DFT results

## Mg2RuCd [Imm2], at the lattice parameters of Mg2RuIn
SCAN results
density of states within about 0.2 eV of the Fermi level: 0.520 states/eV per atom
mean Fermi velocity: 4.683 10⁵ m/s

## CdHgS2 [P-4m2], at 2 GPa
hybrid DFT (HSE06) results
calculated smallest direct gap: 1.204 eV

## TiCoSi [P6_3mc]
PET-OMat-S (machine-learned potential) results
shear modulus (Hill average): 71.14 GPa
Young's modulus (Hill average): 185.7 GPa
elastic constant C11: 301.1 GPa
elastic constant C12: 130.3 GPa
elastic constant C13: 112.0 GPa
elastic constant C33: 177.6 GPa

## NiCu3 [I4/mmm]
HISS results
calculated band gap: 0.00 eV
observed: Cu0.75Ni0.25 (alloy, Fm-3m): band gap = 0 eV (metallic, no gap)

## Ir2Ni [P-3m1], +1% uniaxial strain along [11-20]
DFT (r2SCAN) results
magnetic moment: 0.19 μB per atom

## LaRh2GaGe [I4mm]
hybrid DFT (HSE06) results
volume: 18.7 Å³ per atom

## FrAgF5 [C2/m], ε_biax = +1% in the (010) plane
DFT (r2SCAN) results
remark: without LO-TO splitting
highest zone-center phonon: 601 cm⁻¹

## HfPtCu4 [F-43m]
hybrid DFT (HSE06) results
remark: doubtful: it includes the strain energy of another functional's geometry
formation energy: -0.41 eV per atom

## YSc6GaN8 [Cmmm]
DFT (r2SCAN) results
formation energy: -1.86 eV per atom

## ordered Hg0.75Mg0.25Se0.5Te0.5 [R3m]
DFT (PBEsol) results
lowest optical phonon at the zone centre (negative if imaginary): 16.84 cm⁻¹

## calcium diantimonide [Cmcm]
MS0 results
remark: doubtful: it includes the strain energy of another functional's geometry
formation energy: -0.62 eV per atom

## YSeI [Pmmn]
r2SCAN+D3(BJ) results
lowest optical phonon at the zone centre (negative if imaginary): 41.80 cm⁻¹